First-principles data

Y3IrPtIn3 [P-6, no. 174] by r2SCAN meta-GGA -> Bader volume averaged over Y sites 15.4 Å3, Bader volume averaged over Ir sites 27.9 Å3, Bader volume averaged over Pt sites 28.1 Å3, Bader volume averaged over In sites 27.6 Å3
CdNiIO6 [P-31c] by r2SCAN meta-GGA -> energy offset ΔE to the next same-spin valence band 0.05 eV
Li4BaAg2 [P42/mnm] by r2SCAN meta-GGA -> C_abs/V of a small sphere in water (400–700 nm) 54 μm²/μm³, C_abs/V of a small sphere in water (700–1350 nm) 4.7 μm²/μm³
Ti4SnC2Bi [P-6m2, no. 187] by r2SCAN meta-GGA -> plasma frequency 4.82 eV, root-mean-square Fermi velocity 4.94 ×10⁵ m/s, bulk resistivity × electron mean free path 11.3 ×10⁻¹⁶ Ω m², minimum plasma energy ħω_p 1.90 eV, max. plasma freq. 5.75 eV, resistivity–mean free path product along the best axis 8.04 ×10⁻¹⁶ Ω m²